gas-phase reaction LaEtCl2 → LaCl2 + Et
functional: ωB97M(2)//PBE0-D3(BJ)
remark: not checked against measurements
BDE at 298 K: 269.4 kJ/mol

one N atom replacing one O atom in amorphous In-Ga-Zn oxide (In:Ga:Zn atomic ratio 4:2:3), Fermi level at the conduction-band minimum, relative to ½N2 and ½O2
functional: HSE06 (relaxed in HSE06)
remark: a learned potential made the glass; not checked against measurements, and a related check on crystals missed
root-mean-square deviation of the formation energy from its site average, charge +1: 0.31 eV
root-mean-square deviation of the formation energy from its site average, charge 0: 0.22 eV
root-mean-square deviation of the formation energy from its site average, charge -1: 0.32 eV

Ca-Si co-doped wurtzite AlN with 8.33% Ca and 8.33% Si on the cation sites, stress-free, Al40Ca4Si4N48 SQS supercell, one configuration
functional: DFT-LDA
clamped static relative permittivity perpendicular to the c axis: 8.71
κ33 (static, fixed strain): 10.41

dehydrated a-SiO2 surface carrying free OH groups (1.4 per nm²) alongside strained, exposed Si atoms, surface O atom (bonded to Si, and to Zr of the adsorbate; 0.6 Å below the adsorbate-free surface's top heavy atom) beside reacted ZrCp(NMe2)3 (split into C9H17N2Zr (on O) and C2H6N (on Si)), adsorbed at an areal density of 0.69/nm²
functional: r²SCAN ΔSCF on r²SCAN+rVV10 geometries
remark: its lab check passed, but had no case like this; one small patch, and a learned potential made the glass; the surface is metastable, as it has a lower form; other products may be lower
oxygen 1s ionisation energy referred to the adsorbate-free surface's vacuum level after calibration against a single measured line: 536.12 eV
binding energy offset of the oxygen 1s photoemission peak from the substrate's own peak: -2.05 eV
O 1s CLS in the initial-state approximation, relative to the substrate peak: -1.20 eV
final-state term of ΔEB(O 1s) relative to the substrate peak: -0.85 eV

one Ne atom on free-standing monolayer 1H-WS2 with two S vacancies, one in each face and as close as they can be
functional: transition-state theory on rev-vdW-DF2 on r²SCAN+rVV10 geometries
remark: not checked against measurements; bonds of the sheet break open; new bonds form within the sheet; rough, by a factor of ten or more; no tunnelling
log10 k (through-sheet barrier-crossing rate k in s⁻¹ per opening, from gas at 1 bar, 25 °C): -108.3
log10 k (through-sheet barrier-crossing rate k in s⁻¹ per opening, from gas at 1 bar, 400 °C): -44.4

I⁻ + RuO⁺ ion-pair channel of gas-phase RuOI under electron impact
functional: CCSD(T)//ωB97X-D3(BJ)
remark: not checked against measurements; some of this molecule's thresholds have a large triples correction; a ground state's spin is unsure; spin-contaminated
thermochemical onset at 0 K: 8.10 eV

low-density amorphous InGaZnO4 (4.75 g/cm³), In atom (bonded to 5 O at 2.09 to 2.16 Å), quenched structure 5, no defects
functional: r2SCAN meta-GGA
remark: such values missed their lab check, which had only other elements; a learned potential made the glass
C_Q(¹¹⁵In): 328 MHz
quadrupolar asymmetry parameter ηQ: 0.43

electron-impact ion-pair formation from gas-phase SeH(SiH3) producing SeH⁻ and SiH3⁺
functional: B2GP-PLYP-D3(BJ)//ωB97X-D3(BJ)
remark: not checked against measurements
thermochemical onset at 0 K: 9.14 eV

gaseous AlCl2(NEtMe), name: dichloro(ethylmethylamido)aluminium
functional: ωB97M-V without VV10//ωB97X-D3(BJ)
permanent electric dipole moment: 2.34 D

TiF(OH)2⁻ formation by electron attachment to gas-phase TiF2(OH)2 with loss of a neutral fluorine atom
functional: r²SCAN-D4//ωB97X-D3(BJ)
remark: not checked against measurements
thermochemical onset at 0 K: 5.69 eV

zincblende Si0.5Ge0.5, C–vacancy complex (C_{Si}–V_{Si}), an ordered alloy, charge -1, spin 1/2, about Cs symmetry, nucleus: Ge with 3 Si at 2.41 to 2.44 Å, with the most spin, mean of 2 alike
functional: HSE06 hybrid DFT
remark: the ground state is unsure; may be spin-contaminated; the isotropic part lacks core polarization
⁷³Ge Fermi contact hyperfine interaction: -158 MHz
uniaxial part (A∥ − A_iso)/2 of the Ge-73 hyperfine tensor: -13.5 MHz

surface reaction AlCl2_ads → AlCl_ads + Cl_ads on NiAl(110), Al/Ni termination
functional: harmonic transition-state theory on r²SCAN+rVV10//rev-vdW-DF2
remark: the same calculation in rev-vdW-DF2 missed its lab check on barriers; the saddle has no imaginary mode on a rigid slab
log10 of the forward rate constant in s⁻¹ at 200 °C: 8.1
log10 of the forward rate constant in s⁻¹ at 300 °C: 8.8
log10 of the forward rate constant in s⁻¹ at 400 °C: 9.4
log10 kb (s⁻¹ per site, unit coverages) at 300 °C: 11.7

gas-phase dissociative electron attachment e⁻ + NHiPr → (CH3)2CNH + H⁻, parent molecule: isopropylaminyl radical
functional: CCSD(T)//ωB97X-D3(BJ)
remark: not checked against measurements
thermochemical onset at 0 K: 0.24 eV

wurtzite BeO (P63mc), interstitial H, charge +1, no free-carrier scattering, 1e20 defects/cm³
functional: PBEsol (partly with r²SCAN force constants) + T-matrix and Boltzmann transport
remark: the same calculation in r2SCAN missed its lab check on dopants that give free carriers; the defect's scattering is probably a little low; rough, as an atom is too loosely held to be harmonic
phonon thermal conductivity normal to the c-axis at 300 K: 178 W/m-K
κL ∥ c at 300 K: 167 W/m-K

O_Pt defect 1.0 Å beneath the Si-terminated (011) surface of PtSi, lattice parameters b < a < c, O moves off the lattice site on relaxation
functional: rev-vdW-DF2
remark: this method missed its lab check on pure metals
formation energy of substitutional O on the Pt site relative to H2O(g) − H2(g) and Pt(s): 0.42 eV
segregation energy ΔE_seg referenced to a like site 4.0 Å beneath the surface (negative values favour this site): -0.67 eV

pristine Mo(110), surface Mo atom (bonded to 10 Mo, and to C of the adsorbate; 0.1 Å above the adsorbate-free surface's top heavy atom; one of 2 alike) beside reacted tricarbonyl(2,3-dimethylbutadiene)ruthenium (split into C8H10O2Ru (on Mo) and CO (on Mo)), adsorbed at an areal density of 0.89/nm²
functional: r²SCAN on r²SCAN+rVV10 geometries
remark: other products may be lower
ground-state QTAIM charge of Mo: 0.27 e
Bader charge on Mo in the core-hole state, including the charge of the hole: -0.20 e

gas-phase ion-pair formation e⁻ + InH2(NMe3) → InH(NMe3)⁺ + H⁻ + e⁻
functional: B2GP-PLYP-D3(BJ)//ωB97X-D3(BJ)
remark: not checked against measurements
thermochemical onset at 0 K: 7.68 eV

aqueous conversion of [Ca(C2O4)(H2O)6] (dodecahedral, singlet, ligand bound by 2 carboxyl O) to [Ca(C2O4)(H2O)5] (pentagonal bipyramidal, singlet, ligand bound by 2 carboxyl O), balanced by liquid water; ligand, in any protonation state: oxalate
functional: ωB97M-V/SMD//B3LYP-D4 with no outer waters
remark: not checked against measurements
standard Gibbs free energy change at 25 °C: -8.2 kJ/mol

gas-phase ionizing electron–SiCl3(O2CH) collision yielding SiCl3 + O2CH⁺ + 2e (fragment ion rearranged)
functional: PBE0-D3(BJ)//ωB97X-D3(BJ)
remark: not checked against measurements
thermochemical onset at 0 K: 12.37 eV

the gas-phase dissociative electron attachment e⁻ + Ta(NtBu)F → Ta(NtBu) + F⁻
functional: ωB97M-V//ωB97X-D3(BJ)
remark: not checked against measurements; spin-contaminated
thermochemical onset at 0 K: 2.81 eV

zinc-blende GaP (F-43m), C on Ga's site, charge +1, no free-carrier scattering, 1e20 defects/cm³
functional: PBEsol (partly with r²SCAN force constants) + T-matrix and Boltzmann transport
remark: the same calculation in r2SCAN missed its lab check on dopants that give free carriers; the defect's scattering is probably a little low
lattice thermal conductivity κL at 300 K including only the force-constant perturbation of the defect: 61.1 W/m-K

a (001) superlattice of rutile TiO2 and HfO2, 3 and 3 cation planes in turn, stress-free, space group Pm, the ideal rutile cell's axes a ≤ b
functional: GGA-PBEsol
remark: not checked against measurements; functionals give different space groups
lattice parameter a: 4.721 angstrom
lattice constant b: 4.728 angstrom
c-axis lattice constant: 3.081 angstrom
cell volume divided by the number of formula units: 34.39 Å3
maximum deviation of the cell angles from 90°: 0.3 degrees

amorphous indium gallium zinc oxide with an atomic ratio of In:Ga:Zn = 2:1:2, 11 O atoms (those within 4 Å of the defect) at interstitial H (charge -1; as H on metal; nearest metals Zn at 1.6 Å, In at 2.1 Å, Zn at 2.5 Å, Ga at 2.5 Å and Zn at 3.2 Å)
functional: r2SCAN meta-GGA
remark: not checked against measurements; a learned potential made the glass; usually not the lowest form at this charge; includes a lasting rearrangement of the glass; without the cell's charged background, about 0.2 eV higher per unit of positive charge
average O 1s XPS binding-energy shift (initial-state approximation, referenced to the same atoms without the defect): -0.16 eV

amorphous indium gallium zinc oxide with an atomic ratio of In:Ga:Zn = 1:1:4, Zn atom (bonded to 4 O; 3.36 Å from the defect) at an O vacancy (charge 0; the missing O was bonded to 1 Ga and 3 Zn; nearest metals Zn at 1.5 Å, Ga at 1.6 Å, Zn at 2.2 Å, Zn at 2.6 Å and Zn at 2.8 Å)
functional: r2SCAN meta-GGA
remark: not checked against measurements; a learned potential made the glass; includes a lasting rearrangement of the glass; with the core hole its sign may differ
Zn 1s XPS binding energy shift (initial-state approximation) referenced to the mean of all Zn sites in the defect-free film: -0.20 eV
initial-state Zn 1s core-level shift (CLS) from the same atom's binding energy in the pristine structure: -0.07 eV

N-for-O substitutional defect in an m-HfO2(010) MIM capacitor (W(110) electrodes, excess O of 5.6 × 10¹⁴ atoms/cm²), 1.7 Å from the outermost atomic plane of the electrode at interface 1, coordinated by 2 Hf and 2 W, 9.4×10¹³ cm⁻²
functional: HSE06 hybrid DFT
remark: one site in one model; not checked against measurements
E_form (EF = electrode Fermi level, μ referenced to molecular N2 and O2): 2.49 eV

Ta(NH)F5* → Ta(NH)F4* + F* on the N-terminated ε-TaN(10-11) surface
functional: rev-vdW-DF2
remark: this method missed its lab check; the barrier may be far too high, as the path may not begin at the reactant's lowest pose
intrinsic activation energy of the surface step, from the adsorbed reactant: 0.51 eV

the gas-phase reaction TaCl5 + NH3 → TaCl4(NH2) + HCl
functional: PBE0-D3(BJ)
remark: not checked against measurements; the barrier from the reactants' complex may be much higher
enthalpy of activation, ΔH‡, at T = 298 K for a single step, with separated reactants as the zero of enthalpy: 22.3 kJ/mol
Eyring activation entropy of one step at 298 K and 1 bar, with separated reactants as reference: -144 J/(mol K)

gas-phase reaction Sn(dmamp)2 → Sn(dmamp) + dmamp, dmamp: 1-dimethylamino-2-methyl-2-propoxo
functional: ωB97M(2)//PBE0-D3(BJ)
remark: not checked against measurements
BDE at 298 K: 403.0 kJ/mol

H-covered Si(111), reaction PH3(g) + H* → PH2* + H2(g) (exchange with a surface group; the two bonds swap partners) at a surface Si atom, 1.15 nm² cell
functional: HSE06-D3(BJ)//r²SCAN+rVV10
remark: not checked against measurements
Ea (relative to the adsorbed state): 2.08 eV
ETS relative to separated reactants: 1.89 eV
reverse barrier from the adsorbed products: 2.33 eV
overall barrier height, largest energy difference between any state and a later, higher one, counting desorption: 2.08 eV

bare Ru(0001), inhibitor layer of (dimethylamino)trimethylsilane (bound by SiMe3(NMe2) → SiC5H14N* + ½ H2), 1.57 nm² cell
functional: optB88-vdW//r²SCAN+rVV10
remark: r2SCAN+rVV10 missed its lab check on layers' densities and losses
saturated surface coverage, with filling stopped when sites run out or the energy gain per further molecule is more than 1.1 eV below that of the first: 1.9 molecules per nm²

orthorhombic La3Pd4Ge4 (No. 71), structure optimized with r2SCAN, axes chosen so that c > b > a
functional: LAK
resistivity–mean free path product for transport along a, constant-λ approximation: 12.7 ×10⁻¹⁶ Ω m²
ρ₀λ product along b (constant mean free path approximation): 18.5 ×10⁻¹⁶ Ω m²
c-axis ρ₀λ figure of merit in the constant-mean-free-path approximation: 32.8 ×10⁻¹⁶ Ω m²
resistivity scaling figure of merit ρλ (constant-λ approximation, from orientation-averaged σ): 18.4 ×10⁻¹⁶ Ω m²

bare (001) surface of C54-TiSi2, C atom (bonded to H and 2 C) of intact adsorbed hexafluoroacetylacetone (enol), adsorbed at an areal density of 0.64/nm²
functional: r²SCAN on r²SCAN+rVV10 geometries
remark: the thin slab distorts; the surface is metastable, as it has a lower form
ground-state QTAIM charge of C: 0.19 e
Bader charge on C in the core-hole state, including the charge of the hole: -1.20 e
number of electrons gained by the adsorbate on core-hole formation from Bader analysis, which overestimates the charge transfer: 0.64